When W₂MoCo (R3̄m) is calculated with MACE-MPA-0 (machine-learned potential), the formation energy is 0.4 eV per atom.
When Ag2CdGeS3Se (Cm) is calculated with BLYP (remark: doubtful: it includes the strain energy of another functional's geometry), the formation energy is -0.3 eV per atom.
When BaPtSn (P2₁3) is calculated with PET-OMat-S (machine-learned potential), the formation energy is -0.8 eV per atom.
When SrSi2-type barium disilicide is calculated with DFT (LDA) (remark: doubtful: it includes the strain energy of another functional's geometry), the formation energy is -0.5 eV per atom. When BaSi2 (Pnma) is measured, the formation enthalpy is -36.6 kcal/mol (298 K).
We ran DFT-HSE06 on CaBi₂ZrO₆ (R3) (remark: doubtful: it includes the strain energy of another functional's geometry) and found that its formation energy is -2.3 eV per atom.
When TaMoIr₆ (P6̄m2) is calculated with OFR2 (remark: doubtful: it includes the strain energy of another functional's geometry), the formation energy is -0.5 eV per atom.
We ran DFT-PBEsol on Pt₂In (P6₃/mmc) and found that its formation energy is -0.3 eV per atom.
We ran DFT (LDA) on 51R-silicon carbide (remark: doubtful: it includes the strain energy of another functional's geometry) and found that its formation energy is -0.3 eV per atom. Experiment gives SiC (phase not stated) a formation enthalpy of -15 kcal/mol (298 K).
When CuSnAgIn (Pmm2) is calculated with DFT-PBEsol, the formation energy is 0.1 eV per atom.
We ran rev-vdW-DF2 on TiNb2S2Se4 (P3m1) and found that its formation energy is -1.0 eV per atom.
We ran DFT-r2SCAN on Hf₄TiPt₃ (Cmmm) and found that its formation energy is -0.8 eV per atom.
We ran MACE-MPA-0 (machine-learned potential) on Hf4Se7Te (P3m1) (remark: doubtful: it includes the strain energy of another functional's geometry) and found that its formation energy is -1.3 eV per atom.
When Mg₃RuPd₂InGa₂ (Amm2) is calculated with AM05 (remark: doubtful: it includes the strain energy of another functional's geometry), the formation energy is -0.4 eV per atom.
When AlB₄N₂P₃ (R3m) is calculated with r2SCAN+rVV10, the formation energy is -0.3 eV per atom.
We ran DFT-r2SCAN on NaCu₃ZrSe₂S₂ (Cmm2) and found that its formation energy is -0.9 eV per atom.
We ran SCAN on SrAuS₂ (C2/m) (remark: doubtful: it includes the strain energy of another functional's geometry) and found that its formation energy is -1.3 eV per atom.
We ran DFT-HSE06 on Ba5SrLa2Zn8 (I4/mmm) and found that its formation energy is -0.2 eV per atom.
We ran DFT-r2SCAN on Ti3Al3CN5 (P3m1) and found that its formation energy is -1.5 eV per atom.
We ran mBEEF on Ca₂NiO₄ (I4/mmm) (moments aligned ferromagnetically) (remark: doubtful: it includes the strain energy of another functional's geometry) and found that its formation energy is -2.2 eV per atom.
We ran DFT-HSE06 on Al₅N₃PAs (R3m) (remark: doubtful: it includes the strain energy of another functional's geometry) and found that its formation energy is -0.8 eV per atom.
When W₄Ru₃Co (I4/mmm) is calculated with SevenNet-0 (machine-learned potential), the formation energy is -0.1 eV per atom.
When Sc₂Te₂S (R3̄m) is calculated with optB88-vdW (remark: doubtful: it includes the strain energy of another functional's geometry), the formation energy is -1.6 eV per atom.
We ran DFT-r2SCAN on NaInAs (C2/m) and found that its formation energy is -0.5 eV per atom.
We ran vdW-DF on NbPtS₃Se (P3m1) (remark: doubtful: it includes the strain energy of another functional's geometry) and found that its formation energy is -0.7 eV per atom.
We ran mBEEF on MgZn₃Se₄ (P4̄3m) and found that its formation energy is -0.9 eV per atom.
We ran AM05 on Ag2F3 (R-3c) (started as R-3c) (remark: doubtful: it includes the strain energy of another functional's geometry) and found that its formation energy is -1.0 eV per atom.
We ran r2SCAN+rVV10 on Cs₂LiMnH₆ (P3̄m1) and found that its formation energy is -0.3 eV per atom.
We ran RPA@PBEsol on NbMn₂Fe (P4/mmm) (remark: doubtful: it includes the strain energy of another functional's geometry) and found that its formation energy is 0.1 eV per atom.
When CrWMn₂Rh₁₂ (I4/mmm) is calculated with PET-OMat-S (machine-learned potential), the formation energy is -0.2 eV per atom.
We ran DFT-HSE06 on KIrAu₃C₆N₆ (P312) (remark: doubtful: it includes the strain energy of another functional's geometry) and found that its formation energy is 0.2 eV per atom.
When BaAu₂BiSb (P2₁/m) is calculated with DFT-r2SCAN, the formation energy is -0.7 eV per atom.
When In₅As₄Sb (R3̄m) is calculated with DFT-r2SCAN, the formation energy is -0.1 eV per atom.